1. PuNaCl$_{6}$ [Fm-3m]: r²SCAN+rVV10 formation enthalpy -1.77 eV/atom
2. IrUSi [Pnma]: r2SCAN meta-GGA formation enthalpy -0.85 eV/atom
3. CsScP2Se2S5 [C2]: r²SCAN+rVV10 formation enthalpy -0.95 eV/atom
4. FeNiSe$_{4}$ [P2$_{1}$/c]: r2SCAN meta-GGA formation enthalpy -0.30 eV/atom
5. NiGdP [P6$_{3}$/mmc]: r2SCAN meta-GGA formation enthalpy -1.29 eV/atom
6. IrNiWV [Pmmm]: r2SCAN meta-GGA formation enthalpy -0.27 eV/atom
7. VLiCs$_{2}$Se$_{4}$ [Fddd]: r²SCAN+rVV10 formation enthalpy -1.26 eV/atom
8. RuTlBrCl$_{6}$ [P1]: r²SCAN+rVV10 formation enthalpy -0.72 eV/atom
9. C$_{7}$H$_{13}$CoN$_{12}$ [P-1]: r²SCAN+rVV10 formation enthalpy 0.04 eV/atom
10. Ba$_{5}$As$_{4}$ [Cmce]: r²SCAN+rVV10 formation enthalpy -1.38 eV/atom
11. IrFeNb$_{6}$ [Pm-3]: r2SCAN meta-GGA formation enthalpy -0.24 eV/atom
12. BiSbO$_{3}$ [R-3]: r²SCAN+rVV10 formation enthalpy -1.30 eV/atom